orthorhombic Zn4CdSe4S (No. 44) by r²SCAN → density 5.17 g/cm³, energy above competing phases 13 meV/atom, cohesive energy 2.85 eV/atom
rhombohedral AlZnSbTe (No. 160) by r2SCAN+rVV10 → density 4.94 g/cm³, cohesive energy 3.06 eV/atom